Calculated properties

* Ru(CH₂C(CH)CH₂)(CO)₃* → Ru(CO)₃* + CH₂C(CH)CH₂* on the Al/Ru-terminated RuAl(110) surface: optB88-vdW//rev-vdW-DF2 (remark: this method puts whole depositions too far uphill; a ligand is bound by another atom than usual) reaction energy at infinite separation of the adsorbed species 0.39 eV
* H-terminated Si(100)-(2×1), one H per dimer atom, etch step (*Si)2(*SiH)Si(OH) + OH(g) → Si-O-Si, with the radical bridging the two atoms whose bond has parted (OH• breaking the Si-Si back bond), surface unit cell of 1.18 nm²: rev-vdW-DF2//r²SCAN+rVV10 (remark: not checked against measurements; the product isn't quite the equation's) lowest reaction energy found among the sites, separated reactants to product -2.61 eV
* SnO₂ with an amorphous structure, reaction Sn-O + NH3 → Sn-NH2 + H-O of one molecule with one Sn-O bond, for one 2.05 Å Sn–O bond chosen for its low-energy transition state, attacked Sn coordinated by 5 O, leaving O by 3 Sn, Sn–O–Sn angles 106° and 126° to that bond: PBE0-D3(BJ) on r²SCAN+rVV10 geometries (remark: the same calculation in r2SCAN+rVV10 missed its lab check on reaction energies; a learned potential made the glass; other bonds change too; the search is unsure in glasses with a metal; the attacked bond doesn't fully break) ΔEr with respect to the isolated gas molecule and the empty glass host (exothermic if < 0) -0.27 eV
* the reaction CO2* → CO* + O* on Ir(211) precovered with 5.5 O per nm², 1.09 nm² cell: r²SCAN+rVV10//rev-vdW-DF2 (remark: not checked against measurements) reaction energy at infinite separation of the adsorbed species -0.06 eV
* reaction TiCpCl3* → Ti(cyclo[CCHCHCHCH])Cl3* + H* on Si/Ti-terminated C54-TiSi2(131) (axes a < b < c): rev-vdW-DF2 (remark: this method puts whole depositions too far uphill; an adsorbate's ring lies on the surface, and has nearly left its metal; close to its periodic image, so may depend on the cell's size) reaction energy at infinite separation of the adsorbed species -0.05 eV
* the reaction Cu(dmap)2* + H* → Cu(dmap)* + Hdmap* on Al/Cu-terminated η2-CuAl(001) (axes b < c < a), Hdmap: 1-dimethylamino-2-propanol, dmap: 1-dimethylamino-2-propoxide: rev-vdW-DF2 (remark: this method puts whole depositions too far uphill) reaction energy at infinite separation of the adsorbed species 0.37 eV
* elementary step Al(CH₃)₃* → Al(CH₃)₂* + CH₃* on RhAl(110) (Al/Rh termination) precovered with 3.0 PF₃ per nm², 1.01 nm² surface supercell: optB88-vdW//rev-vdW-DF2 (remark: this method puts whole depositions too far uphill; a bond is so stretched that an adsorbate may be little more than its pieces; an adsorbed state may be short-lived) reaction energy at infinite separation of the adsorbed species -0.32 eV
* bare monoclinic ZrO₂(001) slab, etch step *OH + *OH → *O + H2O(g) (H2O forming from OH and a neighbouring OH; once the site has reacted with 2 HF), 1.07 nm² supercell: RPBE//r²SCAN+rVV10 (remark: not checked against measurements; other bonds change too; the initial surface may have a lower form; the surface is metastable, as it has a lower form) reaction energy (to the separated products, at the best site found) 1.20 eV
* the reaction MoOCl3* → MoCl3* + O* on Si-terminated Mo5Si3(110): rev-vdW-DF2 (remark: this method puts whole depositions too far uphill; a bond is so stretched that an adsorbate may be little more than its pieces) reaction energy at infinite separation of the adsorbed species -1.18 eV
* Ge(111) capped by a monolayer of H, one on each topmost Ge, etch step (*Ge)GeCl3 + Cl(g) → *Ge• + GeCl4(g) (Cl• breaking the last Ge-Ge back bond), surface unit cell of 1.25 nm²: rev-vdW-DF2//r²SCAN+rVV10 (remark: not checked against measurements; without the halogen atom's spin-orbit coupling) overall reaction energy at the most favorable site found, separated reactants to separated products -1.04 eV
* bond-breaking step CH₃OH* → CH₃* + OH* on the Al/Cu-terminated (101) slab of θ-CuAl₂: optB88-vdW//rev-vdW-DF2 (remark: not checked against measurements) reaction energy at infinite separation of the adsorbed species -1.44 eV
* amorphous Ta2O5 with 4.7 OH per nm², reaction O-H* + O-Zr(NEtMe)3* → (O)2Zr(NEtMe)2* + HNEtMe (later ligand exchange; following O-H* + Zr(NEtMe)4 → O-Zr(NEtMe)3* + HNEtMe; the grafted Zr is bonded to one O and one OH of the surface), 1.27 nm² cell: ωB97M-V//r²SCAN+rVV10 (remark: not checked against measurements; may be largely strain; one patch of a glass that a learned potential made) reaction energy including product desorption -0.14 eV, reaction energy with products still adsorbed -1.33 eV, product desorption energy 1.19 eV
* amorphous InGaZnO4, reaction Ga-O + CH3OH → Ga-OCH3 + H-O of one molecule with one Ga-O bond, lowest found in a search over such bonds: PBE0-D3(BJ) on r²SCAN+rVV10 geometries (remark: the same calculation in r2SCAN+rVV10 missed its lab check on reaction energies; a learned potential made the glass; the search is unsure in glasses with a metal) ΔEr with respect to the isolated gas molecule and the empty glass host (exothermic if < 0) 0.10 eV
* a-SiO₂ with 4.1 OH/nm², reaction O-H* + O-SiI3* → (O)2SiI2* + HI (later ligand exchange; following O-H* + SiI4 → O-SiI3* + HI; the grafted Si is bonded to one O of the surface), surface cell area 1.45 nm²: ωB97M-V//r²SCAN+rVV10 with a CCSD(T) cluster correction (remark: not checked against measurements; one patch of a glass that a learned potential made) reaction energy including product desorption 0.29 eV, reaction energy with products still adsorbed -0.05 eV, product desorption energy 0.34 eV
* otherwise clean InAs(111)B-2×2, reaction C2H5* → H* + C2H4(g) (β-hydride elimination; the group's β H atom goes to a surface As atom that is bonded to its site) at two atoms of one trimer (As-C2H5 and bare As), 1.92 nm² cell: rev-vdW-DF2//r²SCAN+rVV10 (remark: not checked against measurements; other bonds change too; the surface rearranged as it relaxed) reaction energy including product desorption 1.12 eV, reaction energy with products still adsorbed 0.93 eV, product desorption energy 0.19 eV
* decomposition of surface-bound MoO₂I to surface-bound MoOI and O on Mo(110) already carrying 6.2 O adatoms per nm², 1.12 nm² surface supercell: rev-vdW-DF2 (remark: this method puts whole depositions too far uphill; the layer rearranges into a higher form than its reference, and a lower one may exist) reaction energy at infinite separation of the adsorbed species -0.53 eV
* W(110), with half a layer of O in threefold hollows (2×1), reaction WF6 → WF5* + F* (dissociative adsorption), 1.13 nm² cell: rev-vdW-DF2//r²SCAN+rVV10 (remark: not checked against measurements; a structure isn't fully relaxed) ΔE_rxn from the separated reactants to the product -0.61 eV
* hydrogenated amorphous silicon, with 10% H (modelled as H12Si108), reaction Si-H + NH3 → Si-NH2 + H2 of one molecule with one Si-H bond, at one 1.5 Å bond picked for a low transition state, with the attacked Si bonded to H at 1.50, Si at 2.35, Si at 2.36 and Si at 2.38 Å, and the leaving H to 1 Si: PBE0-D3(BJ) on r²SCAN+rVV10 geometries (remark: the same calculation in r2SCAN+rVV10 missed its lab check on reaction energies; a learned potential made the glass; some cells of the glass have a lower form) ΔEr (free gas + empty glass → reacted glass + free gaseous byproduct, < 0 if favorable) -0.35 eV
* cleavage of Si₂H₆* to 2 SiH₃* on Co/Si-terminated CoSi(100) at 3.4 CO nm⁻² precoverage, 1.17 nm² surface supercell: optB88-vdW//rev-vdW-DF2 (remark: not checked against measurements; it may split as it lands) reaction energy at infinite separation of the adsorbed species -0.26 eV
* Si₀.₅Ge₀.₅(100) 2×1 with a single F bonded to each dimer atom, etch step (*Ge)GeF3 + *Ge-F → *Ge + *Ge + GeF4(g) (GeF4 leaving, with a neighbour's F; once the site has reacted with 2 F2), surface unit cell of 1.22 nm²: rev-vdW-DF2//r²SCAN+rVV10 (remark: not checked against measurements; one random arrangement of the alloy) ΔE_rxn (to adsorbed products) 0.85 eV
* the reaction CH2C(CH)N* → CHC(CH)N* + H* on Co/Si-terminated CoSi2(110): rev-vdW-DF2 (remark: not checked against measurements) reaction energy at infinite separation of the adsorbed species 0.32 eV
* dissociative step H₂* → 2 H* on the Ru(0001) slab precovered to 3.1 Me-amd nm⁻², 1.59 nm² cell, Me-amd: N,N'-dimethylacetamidinate: RPBE//rev-vdW-DF2 (remark: not checked against measurements; an adsorbed state may be short-lived) reaction energy at infinite separation of the adsorbed species -0.80 eV
* hydroxylated anatase TiO2(001), with 4.7 terminal OH per nm², reaction O-H* + Si2Cl6 → O-Si(SiCl3)Cl2* + HCl (first ligand exchange; SiCl3 = trichlorosilyl), 1.28 nm² cell: ωB97M-V//r²SCAN+rVV10 (remark: not checked against measurements) reaction energy from separated reactants to separated products, best site found -0.77 eV
* the reaction SiH3CH3* → SiH2CH3* + H* on Si-terminated NbSi2(10-12) precovered with 7.8 CH3O per nm², 1.53 nm² cell: rev-vdW-DF2 (remark: not checked against measurements; the surface itself rearranges; an adsorbed state may be short-lived) reaction energy at infinite separation of the adsorbed species 0.44 eV
* clean (2×2)-reconstructed GaAs(111)A surface, reaction GaCl3(g) → GaCl2* + Cl* (dissociative adsorption; GaCl2 goes to the As atom and Cl to the Ga atom) at two bonded surface atoms (bare Ga and bare As), surface cell area 1.66 nm²: r²SCAN+rVV10 (remark: not checked against measurements; other bonds change too) ΔE_rxn from the separated reactants to the product -2.50 eV
* elementary step Pt(CH₂CHCH₂)* + O* → Pt(CH₂CHCH)* + OH* on Pt(111): RPBE//rev-vdW-DF2 (remark: this method puts whole depositions too far uphill) reaction energy at infinite separation of the adsorbed species 0.47 eV
* Al(CH₃)₃* → Al(CH₃)₂* + CH₃* step on a mixed Al/Ir-terminated IrAl(110) slab carrying 7.8 co-adsorbed CH₃ per nm² beforehand, 1.02 nm² surface supercell: rev-vdW-DF2 (remark: this method puts whole depositions too far uphill; an adsorbed state may be short-lived) reaction energy at infinite separation of the adsorbed species 1.12 eV
* the reaction CH3CO* → CH3* + CO* on Rh(100): r²SCAN+rVV10//rev-vdW-DF2 (remark: not checked against measurements) reaction energy at infinite separation of the adsorbed species -0.20 eV
* hydroxylated α-Al₂O₃ (0001) with a bridging OH density of 15.3 nm⁻², reaction O-H* + Ta(NtBu)(NMe2)3 → O-Ta(NtBu)(NMe2)2* + HNMe2 (first ligand exchange), 1.37 nm² surface cell: r²SCAN+rVV10 (remark: not checked against measurements; other bonds change too) ΔE from infinitely separated reactants to infinitely separated products -1.57 eV
* reaction AlI₂* → AlI* + I* on Al-terminated D023-ZrAl₃(110): optB88-vdW//rev-vdW-DF2 (remark: this method puts whole depositions too far uphill) reaction energy at infinite separation of the adsorbed species 0.06 eV
* clean wurtzite ZnO(10-10) surface, etch step (*Br)2(*O)2(*OH)Zn → the surface without it + ZnBr2(g) (ZnBr2 leaving; once the site has reacted with 2 HBr), surface unit cell of 1.34 nm²: RPBE//r²SCAN+rVV10 (remark: not checked against measurements; it's only for a move to another site) ΔE_rxn (to adsorbed products) -0.13 eV
* (110) MgF₂, ligand transfer F* + SiHCl(CH3)2 → Cl* + SiHF(CH3)2, which hands Cl to a top Mg atom (originally bonded to 5 F), surface unit cell of 1.58 nm²: rev-vdW-DF2//r²SCAN+rVV10 (remark: not checked against measurements; the ligand ends on another atom) reaction energy from the most strongly bound state found to the separated products 1.11 eV